First-principles data

crystal & symmetry & method & result & experiment \\
\hline
RbTiO(PO4) & Pna21 & BEEF-vdW & bulk modulus 75 GPa & - \\
TaNi3 & P21/m & PBE0 & net moment 0.00 μB/atom & - \\
orthorhombic SnSe & Pnma & optB86b-vdW & isotropic shear modulus 19.7 GPa; isotropic Young's modulus 49.1 GPa; isotropic Poisson's ratio 0.244; elastic constant C11 63.9 GPa; elastic constant C12 11.9 GPa; elastic constant C13 15.1 GPa & shear modulus 9.7 GPa (ultrasonic pulse echo), Young's modulus 26.4 GPa (ultrasonic pulse echo), Poisson's ratio 0.22 (α) \\
ferroelectric LiTaO$_{3}$ & R3c & r²SCAN & longitudinal speed of sound 5.95 km/s; transverse speed of sound 3.58 km/s; Debye temperature 537 K & longitudinal speed of sound 6.2 km/s (single crystal), transverse speed of sound 3.514 km/s (trigonal, 298 K, Hill average of single-crystal elastic constants), Debye temperature 504 K (from elastic constants, tantalum-rich crystal) \\